Calculated properties

Compound & Case & Method & Remark & Result \\
\hline
P-3m1 BaMg2P2(0001) on R-3m YOF(0001) & - & r2SCAN+rVV10 with HSE06 band edges & - & valence offset (film less substrate) 4.17 eV; conduction offset (film less substrate) -0.73 eV \\
orthorhombic perovskite YScO$_3$ (110) grown on tetragonal CdAs$_2$ (110) & - & r2SCAN+rVV10 & - & work of separation 0.86 J/m²; shortest distance across 2.12 Å; interface dipole -1.03 eV \\
Pt impurity at the Er site of the Er$_3$Si$_5$(0001)/Si(111) heterointerface & 1.3×10¹⁴ cm⁻² & hybrid DFT (HSE06) & another sort of site lies lower; an idealized interface; the same calculation in r2SCAN failed its lab check & segregation energy (from the interior of Er3Si5) 0.16 eV \\
antiferroelectric PbZrO$_3$ (001) grown on SnSe (010) [Cmcm] & - & r2SCAN+rVV10 & - & work of separation 0.92 J/m²; shortest distance across 2.21 Å; interface dipole -0.56 eV \\